At the r²SCAN level, La₂Fe₂O₃S₂ (#139) shows a Neel temperature of 121 K, a mean field temperature of 303 K, a Curie Weiss temperature of -106 K, a magnon bandwidth of 53 meV and a fastest magnon speed of 15 km/s.
At the r2SCAN+U level, LiAc₂WO₆ (#14) shows a magnetic moment of 0.00 μB/atom.
According to r2SCAN+U, Cs2PuB2O7 (C2/c) has a magnetisation of 0.11 T.
At the r2SCAN+U level, Cu₂NpRuO₈ (#65) shows an other spins edge below the valence band top of 0.10 eV and an other spins edge above the conduction band bottom of 0.03 eV.
At the r²SCAN level, Cs₂Sn(PO₄)₂ (#147) shows a theoretical least direct gap with spin-orbit coupling of 4.64 eV.
At the r2SCAN+rVV10 level, KTl₂SnBr₆ (#14) shows a field gradient Vzz (Sn) of 0.73 ×10²¹ V/m² and a field gradient's asymmetry (Sn) of 0.55.
According to r²SCAN, NbWB3 (Cmcm) has a theoretical band gap of 0.00 eV.
At the r²SCAN level, TiW (#65) shows a states at the Fermi level of 1.05 per eV per atom.
At the r²SCAN level, HfTi3Bi3 (R-3) shows a states at Fermi level with spin-orbit coupling of 0.43 per eV per atom.
According to r²SCAN, BaAgAu₂Sn (#119) has a plasma frequency of 4.50 eV, a rms Fermi velocity of 6.84 ×10⁵ m/s, a resistivity times mean free path of 18.0 ×10⁻¹⁶ Ω m², a lowest plasma frequency of 3.27 eV, a highest plasma frequency of 5.00 eV and a resistivity times mean free path along best axis of 14.8 ×10⁻¹⁶ Ω m².
According to r²SCAN, LaMgSn (#194) has a quadrupole coupling size (Mg) of 9.13 MHz, a highest NQR line (Mg) of 2.74 MHz, a field gradient Vzz (Sn) of 3.54 ×10²¹ V/m² and a field gradient's asymmetry (Sn) of 0.00.
According to r2SCAN+rVV10 shifted to the HSE06 gap, C₁₈H₂₂N₄O₄ (#2) has a refractive index at 589 nm (at 47° from b) of 1.51, a refractive index at 589 nm (at 36° from a) of 1.82 and a refractive index at 589 nm (at 45° from b) of 1.99.